Calculations on gaseous BF2(OH2)⁻ (singlet, in loosely held pieces, anion of: aquadifluoroboron) with ωB97X-D3(BJ) yield a minimum B-F distance of 1.389 angstrom and an internuclear separation R(B–O) of 3.105 angstrom.